Relaxed structures from a DFT study of Zn on Si's site at the Lomer edge dislocation in Si (Fd-3m)

They can include metastable forms and reference structures, such as a clean host or a free molecule. Learned potentials proposed many of the starting structures, and made any amorphous part.

The defect in the dipole's cell (Si559Zn), relaxed in r2SCAN:
560
Lattice="19.118 -19.3038 -1.9265 19.1181 19.3038 1.9234 0 0 15.3992" pbc="T T T"
Si 19.2 -17.247 -0.002
Si 21.216 -15.864 -0.002
Si 17.39 -15.84 -0.002
Si 15.896 -11.675 -0.002
Si 19.63 -11.734 -0.003
Si 23.469 -11.726 -0.003
Si 12.122 -11.562 -0.002
Si 25.449 -10.361 -0.003
Si 14.047 -10.296 -0.002
Si 17.786 -10.311 -0.003
Si 21.552 -10.337 -0.004
Si 8.271 -6.477 0
Si 12.112 -6.476 -0.001
Si 15.828 -6.304 -0.002
Si 19.542 -6.168 -0.004
Si 23.407 -6.146 -0.004
Si 27.36 -6.025 -0.004
Si 31.282 -6.037 -0.003
Si 10.192 -5.241 0
Si 6.489 -5.026 0
Si 13.896 -5.024 -0.001
Si 17.58 -4.804 -0.003
Si 21.412 -4.771 -0.005
Si 25.301 -4.72 -0.005
Si 33.343 -4.74 -0.002
Si 29.33 -4.57 -0.003
Si 9 -1.246 -0.001
Si 11.382 -1.247 0
Si 5.41 -0.766 0
Si 14.968 -0.763 -0.002
Si 1.543 -0.709 0
Si 18.834 -0.692 -0.004
Si 35.91 -0.667 -0.003
Si 22.684 -0.571 -0.02
Si 26.721 -0.627 -0.003
Si 31.971 -0.546 -0.002
Si 18.851 -18.591 1.924
Si 17.58 -14.483 1.922
Si 21.395 -14.492 1.922
Si 19.532 -13.103 1.922
Si 23.395 -13.13 1.922
Si 15.829 -12.988 1.924
Si 10.187 -9.023 1.922
Si 14.049 -9.01 1.922
Si 17.788 -8.971 1.92
Si 21.555 -8.943 1.92
Si 25.451 -8.924 1.92
Si 29.314 -8.922 1.922
Si 8.259 -7.753 1.925
Si 12.12 -7.754 1.923
Si 15.893 -7.619 1.922
Si 23.472 -7.555 1.918
Si 19.634 -7.545 1.917
Si 27.38 -7.475 1.92
Si 10.192 -3.995 1.925
Si 6.582 -3.725 1.925
Si 13.802 -3.724 1.925
Si 17.389 -3.447 1.92
Si 21.238 -3.375 1.901
Si 25.194 -3.314 1.916
Si 33.472 -3.342 1.923
Si 29.343 -3.129 1.941
Si 8.504 -2.48 1.924
Si 11.88 -2.479 1.925
Si 4.987 -2.1 1.925
Si 15.397 -2.095 1.923
Si 19.199 -2.031 1.919
Si 35.576 -2.021 1.922
Si 23.106 -1.938 1.896
Si 27.13 -1.911 1.924
Si 31.58 -1.897 1.924
Si 7.936 1.896 1.924
Si 12.441 1.896 1.924
Si 3.938 2.023 1.925
Si 16.438 2.027 1.926
Si 24.014 2.021 1.934
Si 20.292 2.075 1.933
Si 34.522 2.101 1.921
Si 27.616 2.444 1.906
Si 31.004 2.483 1.925
Si 10.188 3.113 1.924
Si 6.042 3.346 1.924
Si 14.334 3.346 1.925
Si 18.276 3.445 1.927
Si 25.659 3.638 1.91
Si 32.926 3.726 1.925
Si 29.294 3.976 1.921
Si 8.256 7.489 1.923
Si 12.128 7.486 1.924
Si 16.034 7.571 1.924
Si 19.875 7.56 1.923
Si 23.61 7.609 1.922
Si 27.368 7.725 1.919
Si 10.193 8.931 1.923
Si 14.057 8.935 1.924
Si 17.954 8.955 1.923
Si 21.723 8.976 1.924
Si 25.452 8.999 1.923
Si 29.302 8.996 1.921
Si 23.68 12.989 1.924
Si 16.114 13.136 1.924
Si 19.978 13.105 1.924
Si 18.116 14.496 1.924
Si 21.929 14.485 1.924
Si 22.119 3.468 1.95
Si 19.2 -17.247 3.848
Si 21.216 -15.863 3.847
Si 17.391 -15.839 3.848
Si 15.897 -11.674 3.848
Si 19.63 -11.733 3.846
Si 23.469 -11.726 3.846
Si 12.124 -11.561 3.846
Si 25.448 -10.361 3.845
Si 14.048 -10.295 3.847
Si 17.787 -10.31 3.845
Si 21.552 -10.337 3.845
Si 15.826 -6.306 3.846
Si 19.542 -6.166 3.834
Si 23.403 -6.15 3.842
Si 27.357 -6.028 3.845
Si 10.191 -5.242 3.85
Si 6.49 -5.027 3.85
Si 13.894 -5.027 3.849
Si 17.579 -4.806 3.844
Si 21.413 -4.769 3.831
Si 25.295 -4.724 3.838
Si 33.343 -4.74 3.848
Si 9 -1.246 3.849
Si 11.381 -1.246 3.85
Si 5.41 -0.766 3.85
Si 14.97 -0.763 3.849
Si 1.541 -0.709 3.85
Si 35.907 -0.666 3.847
Si 26.673 -0.549 3.837
Si 31.968 -0.543 3.847
Si 7.543 0.545 3.849
Si 12.835 0.546 3.849
Si 3.604 0.669 3.85
Si 16.776 0.672 3.849
Si 20.657 0.719 3.846
Si 34.1 0.768 3.847
Si 28.127 1.242 3.847
Si 30.509 1.244 3.847
Si 10.19 4.575 3.849
Si 6.168 4.744 3.848
Si 14.211 4.743 3.85
Si 25.596 4.981 3.827
Si 33.02 5.027 3.848
Si 29.307 5.228 3.843
Si 8.229 6.04 3.848
Si 12.151 6.038 3.849
Si 23.682 6.293 3.846
Si 27.376 6.446 3.841
Si 31.228 6.466 3.845
Si 17.955 10.346 3.849
Si 21.724 10.314 3.848
Si 25.454 10.286 3.847
Si 14.059 10.369 3.849
Si 16.039 11.734 3.849
Si 19.88 11.738 3.849
Si 23.612 11.676 3.848
Si 12.136 11.82 3.849
Si 22.119 15.841 3.849
Si 18.296 15.867 3.849
Si 20.311 17.25 3.848
Si 8.272 -6.479 3.85
Si 12.109 -6.48 3.85
Si 31.286 -6.044 3.853
Si 29.333 -4.585 3.854
Si 18.844 -0.699 3.85
Si 22.727 -0.651 3.855
Si 24.538 0.791 3.872
Si 18.101 4.813 3.852
Si 21.905 4.826 3.86
Si 16.102 6.17 3.851
Si 19.963 6.205 3.857
Si 18.851 -18.591 5.773
Si 17.582 -14.482 5.773
Si 21.395 -14.491 5.772
Si 19.533 -13.101 5.772
Si 23.395 -13.129 5.771
Si 15.83 -12.986 5.773
Si 10.184 -9.029 5.777
Si 14.047 -9.011 5.773
Si 17.789 -8.969 5.767
Si 21.554 -8.944 5.769
Si 25.45 -8.925 5.77
Si 29.313 -8.923 5.771
Si 8.259 -7.754 5.776
Si 12.117 -7.758 5.776
Si 15.892 -7.619 5.772
Si 23.471 -7.557 5.768
Si 19.636 -7.542 5.763
Si 27.377 -7.476 5.77
Si 10.191 -3.996 5.775
Si 6.581 -3.725 5.775
Si 13.8 -3.725 5.774
Si 17.385 -3.454 5.771
Si 21.215 -3.425 5.769
Si 25.169 -3.335 5.769
Si 33.467 -3.342 5.773
Si 29.32 -3.112 5.771
Si 8.502 -2.48 5.774
Si 11.879 -2.48 5.775
Si 4.986 -2.1 5.775
Si 15.395 -2.098 5.773
Si 19.196 -2.047 5.771
Si 23.061 -2.016 5.77
Si 35.572 -2.02 5.772
Si 27.066 -1.89 5.767
Si 31.573 -1.893 5.772
Si 7.936 1.896 5.774
Si 12.443 1.896 5.774
Si 3.938 2.023 5.774
Si 16.444 2.024 5.774
Si 20.304 2.057 5.774
Si 24.101 2.092 5.795
Si 34.524 2.102 5.772
Si 27.624 2.474 5.771
Si 31.004 2.479 5.772
Si 10.189 3.113 5.774
Si 6.042 3.346 5.773
Si 14.337 3.344 5.774
Si 18.286 3.438 5.773
Si 22.117 3.461 5.776
Si 25.7 3.715 5.775
Si 32.926 3.725 5.773
Si 29.312 3.99 5.773
Si 8.256 7.489 5.773
Si 12.128 7.486 5.774
Si 16.033 7.572 5.775
Si 19.87 7.569 5.778
Si 23.613 7.611 5.771
Si 27.37 7.729 5.767
Si 10.193 8.931 5.773
Si 14.056 8.936 5.775
Si 17.949 8.961 5.777
Si 21.724 8.977 5.773
Si 25.454 9.002 5.773
Si 29.304 8.998 5.769
Si 23.681 12.988 5.774
Si 16.114 13.137 5.774
Si 19.978 13.105 5.774
Si 18.116 14.496 5.774
Si 21.93 14.484 5.774
Si 19.2 -17.247 7.698
Si 21.216 -15.863 7.697
Si 17.391 -15.839 7.697
Si 15.9 -11.67 7.697
Si 19.63 -11.732 7.697
Si 23.469 -11.726 7.696
Si 12.124 -11.561 7.702
Si 25.448 -10.361 7.696
Si 14.048 -10.293 7.7
Si 17.79 -10.304 7.696
Si 21.552 -10.336 7.696
Si 8.27 -6.478 7.701
Si 12.108 -6.48 7.7
Si 15.823 -6.308 7.698
Si 19.531 -6.185 7.695
Si 23.4 -6.158 7.695
Si 27.354 -6.03 7.696
Si 31.279 -6.036 7.697
Si 10.19 -5.242 7.7
Si 6.489 -5.027 7.7
Si 13.892 -5.028 7.699
Si 17.575 -4.811 7.697
Si 21.397 -4.8 7.694
Si 25.293 -4.733 7.694
Si 33.34 -4.739 7.698
Si 29.318 -4.57 7.697
Si 8.999 -1.246 7.699
Si 11.381 -1.246 7.699
Si 5.409 -0.766 7.699
Si 14.971 -0.765 7.698
Si 1.541 -0.709 7.699
Si 18.844 -0.706 7.696
Si 22.725 -0.663 7.693
Si 35.906 -0.666 7.697
Si 26.673 -0.547 7.697
Si 31.965 -0.543 7.697
Si 7.543 0.545 7.699
Si 12.836 0.545 7.698
Si 3.603 0.669 7.699
Si 16.779 0.669 7.697
Si 20.657 0.712 7.695
Si 24.538 0.764 7.699
Si 34.099 0.768 7.697
Si 28.126 1.245 7.698
Si 30.508 1.246 7.698
Si 10.19 4.575 7.698
Si 6.168 4.745 7.698
Si 14.213 4.742 7.698
Si 18.107 4.808 7.698
Si 21.92 4.816 7.699
Si 25.608 5.016 7.702
Si 33.021 5.027 7.697
Si 29.314 5.235 7.698
Si 8.229 6.04 7.698
Si 12.152 6.038 7.698
Si 16.106 6.168 7.698
Si 19.97 6.197 7.699
Si 23.681 6.303 7.7
Si 27.39 6.465 7.701
Si 31.234 6.471 7.697
Si 21.726 10.312 7.7
Si 25.455 10.285 7.7
Si 14.06 10.368 7.701
Si 17.952 10.352 7.699
Si 16.037 11.737 7.7
Si 19.882 11.737 7.699
Si 23.613 11.675 7.699
Si 12.137 11.817 7.702
Si 22.117 15.841 7.699
Si 18.294 15.867 7.699
Si 20.31 17.25 7.698
Si 18.851 -18.591 9.623
Si 17.58 -14.482 9.623
Si 21.395 -14.491 9.622
Si 19.532 -13.101 9.622
Si 23.395 -13.129 9.621
Si 15.83 -12.985 9.621
Si 10.187 -9.023 9.629
Si 14.048 -9.009 9.625
Si 17.789 -8.97 9.626
Si 21.554 -8.945 9.622
Si 25.45 -8.926 9.622
Si 29.313 -8.923 9.621
Si 8.259 -7.753 9.626
Si 12.12 -7.754 9.626
Si 15.893 -7.619 9.625
Si 23.471 -7.558 9.623
Si 19.635 -7.544 9.627
Si 27.377 -7.477 9.622
Si 10.191 -3.995 9.624
Si 6.581 -3.725 9.625
Si 13.8 -3.724 9.623
Si 17.385 -3.454 9.621
Si 21.215 -3.427 9.618
Si 25.169 -3.336 9.62
Si 33.466 -3.341 9.622
Si 29.32 -3.113 9.623
Si 8.502 -2.479 9.624
Si 11.879 -2.48 9.624
Si 4.985 -2.1 9.624
Si 15.395 -2.098 9.622
Si 19.195 -2.048 9.621
Si 23.06 -2.018 9.613
Si 35.572 -2.02 9.622
Si 27.066 -1.891 9.626
Si 31.572 -1.893 9.622
Si 7.936 1.896 9.623
Si 12.443 1.896 9.623
Si 3.938 2.023 9.624
Si 16.444 2.024 9.621
Si 20.303 2.056 9.618
Si 24.1 2.091 9.605
Si 34.524 2.102 9.621
Si 27.625 2.473 9.625
Si 31.004 2.478 9.624
Si 10.189 3.113 9.623
Si 6.042 3.346 9.623
Si 14.337 3.344 9.623
Si 18.285 3.438 9.622
Si 22.116 3.46 9.622
Si 25.7 3.713 9.629
Si 32.926 3.725 9.622
Si 29.312 3.99 9.624
Si 8.255 7.489 9.623
Si 12.128 7.486 9.623
Si 16.034 7.57 9.622
Si 19.87 7.568 9.62
Si 23.613 7.609 9.629
Si 27.368 7.725 9.636
Si 10.192 8.931 9.623
Si 14.058 8.932 9.623
Si 17.95 8.96 9.621
Si 21.725 8.976 9.626
Si 25.454 9.001 9.627
Si 29.303 8.996 9.631
Si 23.68 12.989 9.624
Si 16.112 13.137 9.625
Si 19.977 13.105 9.624
Si 18.114 14.496 9.624
Si 21.929 14.484 9.624
Si 19.2 -17.247 11.548
Si 21.216 -15.863 11.547
Si 17.39 -15.84 11.547
Si 15.896 -11.675 11.549
Si 19.63 -11.733 11.548
Si 23.469 -11.726 11.547
Si 25.449 -10.361 11.547
Si 14.047 -10.295 11.55
Si 17.786 -10.31 11.549
Si 21.552 -10.337 11.547
Si 12.111 -6.476 11.55
Si 15.827 -6.305 11.549
Si 23.403 -6.152 11.548
Si 27.357 -6.029 11.546
Si 31.286 -6.045 11.54
Si 10.191 -5.241 11.549
Si 6.489 -5.026 11.55
Si 13.895 -5.025 11.549
Si 17.579 -4.806 11.549
Si 33.343 -4.741 11.546
Si 29.333 -4.586 11.539
Si 9 -1.246 11.549
Si 11.381 -1.246 11.549
Si 5.41 -0.766 11.549
Si 14.969 -0.763 11.546
Si 1.541 -0.709 11.549
Si 18.842 -0.7 11.542
Si 22.724 -0.655 11.527
Si 35.907 -0.666 11.546
Si 31.968 -0.543 11.547
Si 7.543 0.545 11.549
Si 12.835 0.546 11.548
Si 3.604 0.669 11.549
Si 16.776 0.672 11.547
Si 20.655 0.718 11.545
Si 24.536 0.784 11.526
Si 34.1 0.768 11.546
Si 28.127 1.24 11.549
Si 30.508 1.244 11.549
Si 10.189 4.575 11.548
Si 6.168 4.745 11.548
Si 14.211 4.743 11.547
Si 18.1 4.813 11.544
Si 21.904 4.824 11.538
Si 33.021 5.029 11.545
Si 8.228 6.04 11.548
Si 12.15 6.038 11.548
Si 16.102 6.17 11.547
Si 19.962 6.204 11.542
Si 31.228 6.466 11.55
Si 17.955 10.346 11.549
Si 14.061 10.366 11.546
Si 16.039 11.733 11.549
Si 19.88 11.737 11.549
Si 23.612 11.676 11.549
Si 12.138 11.816 11.544
Si 22.117 15.842 11.548
Si 18.294 15.867 11.549
Si 20.31 17.25 11.548
Si 12.122 -11.562 11.551
Si 8.271 -6.477 11.55
Si 19.54 -6.17 11.555
Si 21.411 -4.775 11.555
Si 25.295 -4.726 11.55
Si 26.674 -0.551 11.557
Si 25.591 4.97 11.581
Si 29.306 5.227 11.554
Si 23.682 6.29 11.556
Si 27.373 6.44 11.563
Si 21.724 10.314 11.55
Si 25.454 10.286 11.551
Si 18.853 -18.592 13.473
Si 17.58 -14.483 13.472
Si 21.395 -14.492 13.472
Si 19.531 -13.103 13.472
Si 23.395 -13.13 13.471
Si 15.826 -12.989 13.473
Si 10.187 -9.023 13.475
Si 14.048 -9.009 13.474
Si 17.788 -8.971 13.474
Si 21.555 -8.944 13.472
Si 25.451 -8.924 13.472
Si 29.314 -8.923 13.471
Si 8.259 -7.753 13.475
Si 12.12 -7.754 13.474
Si 15.893 -7.619 13.474
Si 23.473 -7.555 13.473
Si 19.634 -7.545 13.474
Si 27.38 -7.475 13.472
Si 10.192 -3.994 13.474
Si 6.582 -3.724 13.474
Si 13.803 -3.722 13.473
Si 17.389 -3.447 13.472
Si 21.234 -3.382 13.483
Si 25.194 -3.317 13.472
Si 33.472 -3.343 13.471
Si 29.342 -3.129 13.453
Si 8.503 -2.479 13.473
Si 11.88 -2.479 13.474
Si 4.986 -2.1 13.474
Si 15.397 -2.094 13.472
Si 19.199 -2.032 13.473
Si 23.1 -1.951 13.481
Si 35.575 -2.02 13.471
Si 27.129 -1.913 13.47
Si 31.58 -1.898 13.47
Si 7.936 1.896 13.473
Si 12.441 1.896 13.473
Si 3.937 2.023 13.474
Si 16.436 2.027 13.47
Si 24.004 2.009 13.465
Si 20.288 2.075 13.458
Si 34.521 2.101 13.472
Si 27.617 2.441 13.492
Si 31.004 2.483 13.472
Si 10.187 3.113 13.473
Si 6.042 3.346 13.473
Si 14.333 3.346 13.472
Si 18.274 3.446 13.469
Si 22.117 3.466 13.45
Si 25.656 3.626 13.505
Si 32.926 3.727 13.469
Si 29.294 3.976 13.476
Si 8.256 7.489 13.473
Si 12.128 7.486 13.473
Si 16.034 7.57 13.473
Si 19.875 7.559 13.475
Si 23.61 7.609 13.477
Si 27.367 7.724 13.481
Si 10.193 8.931 13.473
Si 14.056 8.935 13.473
Si 17.954 8.955 13.475
Si 21.723 8.976 13.474
Si 25.452 8.999 13.475
Si 29.301 8.996 13.476
Si 23.68 12.989 13.474
Si 16.114 13.136 13.473
Si 19.978 13.105 13.474
Si 18.115 14.496 13.473
Si 21.929 14.485 13.473
Si 7.544 0.545 15.399
Si 12.834 0.547 15.398
Si 3.604 0.669 15.399
Si 16.771 0.679 15.397
Si 20.639 0.752 15.394
Zn 24.729 0.768 15.409
Si 34.102 0.764 15.396
Si 28.146 1.189 15.399
Si 30.523 1.248 15.398
Si 10.19 4.575 15.398
Si 6.168 4.744 15.398
Si 14.212 4.743 15.398
Si 18.103 4.811 15.398
Si 21.922 4.798 15.4
Si 25.584 4.969 15.403
Si 33.018 5.024 15.397
Si 29.304 5.225 15.398
Si 8.229 6.04 15.398
Si 12.151 6.038 15.398
Si 16.104 6.17 15.398
Si 19.976 6.188 15.399
Si 23.676 6.29 15.399
Si 27.369 6.436 15.399
Si 31.226 6.464 15.397
Si 17.955 10.346 15.399
Si 21.723 10.313 15.398
Si 25.454 10.286 15.399
Si 14.059 10.369 15.398
Si 16.039 11.734 15.398
Si 19.88 11.737 15.398
Si 23.612 11.676 15.398
Si 12.136 11.82 15.398
Si 22.119 15.842 15.398
Si 18.296 15.867 15.398
Si 20.311 17.25 15.398
